1. WSi₂ [I4/mmm], C11b structure, equibiaxial tension in the (100) plane, out-of-plane stress relaxed: RPBE (remark: not checked against measurements; in r2SCAN an instability sets in before the peak) biaxial σ_ideal (true stress, first peak) 28.6 GPa, biaxial engineering strain ε_peak corresponding to the peak stress 11.2 %